{"formula": "La2Ga6Al", "sg": "P-3m1, #164", "case": "nitrogen interstitial defect", "xc": "DFT-r2SCAN", "interstitial nitrogen binding energy [eV]": 0.29, "volume change on inserting one N atom [Å^3]": 8.9, "change in total magnetization of the cell upon insertion of one N atom [μB]": 0.00}
{"formula": "CoAl5", "sg": "I4/mcm, #140", "case": "nitrogen interstitial defect", "xc": "DFT-r2SCAN", "interstitial nitrogen binding energy [eV]": 1.42, "volume change on inserting one N atom [Å^3]": 1.8, "change in total magnetization of the cell upon insertion of one N atom [μB]": 0.00}